DFT results

Calculations on Zn substituting for Rh at the Σ5 (310)[001] symmetric tilt grain boundary in RhAl with the CsCl structure (substituting for Rh 1.3 Å from the boundary plane, one solute atom per 0.84 nm²) with DFT (r2SCAN) (remark: not checked against measurements) yield an energy of the segregated solute minus that of the solute on a substitutional site in bulk RhAl of -1.63 eV.